Computed values

We ran r2SCAN meta-GGA on MnGa$_{2}$TeS$_{3}$ (space group P1) and found that its electron mass (at 22° from b) is 1.2 m_e, its electron mass (at 10° from c) is 1.8 m_e and its electron mass (at 14° from the normal to the bc plane) is 3.9 m_e.
We ran r2SCAN meta-GGA on Zr$_{5}$Ti$_{7}$O$_{24}$ (space group Pc) and found that its electron mass (at 3° from the normal to the ab plane) is 7.4 m_e, its electron mass (at 3° from a) is 11 m_e and its electron mass (along b) is 36 m_e.
We ran r²SCAN+rVV10 on Sr$_{3}$CaPa$_{2}$P$_{6}$ (space group C2/m) and found that its electron mass (at 2° from [101]) is 0.50 m_e, its electron mass (along b) is 0.66 m_e and its electron mass (at 2° from [10−1]) is 1.4 m_e.
When Cu$_{2}$ZnSiSeS$_{3}$ (space group Cm) is calculated with r2SCAN meta-GGA, the electron mass (along b) is 0.21 m_e, the electron mass (at 2° from a) is 0.22 m_e and the electron mass (at 2° from the normal to the ab plane) is 0.28 m_e.